At the DFT (LDA) level, W$_3$PtS$_2$Se$_6$ (P3m1, #156) shows a calculated VBM–CBM gap of 0.00 eV.
At the DFT (LDA) level, TiMoCN (P3m1) (-3.6% biaxial strain in the (10-10) plane, other dimensions held) shows a calculated VBM–CBM gap of 0.00 eV.